Computed values

With DFT-PBE, we obtain for Nb5CN4 in P-6m2 a density of states N(E) averaged over approximately EF ± 0.2 eV of 0.295 states/eV per atom.
Calculations on InAlPSb in P3m1 with DFT-r2SCAN yield a density of states N(E) averaged over approximately EF ± 0.2 eV of 0.028 states/eV per atom.
Calculations on Pb3SnGe4 in P-43m, no. 215 with DFT-r2SCAN yield a density of states N(E) averaged over approximately EF ± 0.2 eV of 0.108 states/eV per atom.
Calculations on TaTiGe4 in F222, no. 22 (+1% equibiaxial strain in (100)) with DFT (LDA) yield a density of states N(E) averaged over approximately EF ± 0.2 eV of 0.362 states/eV per atom.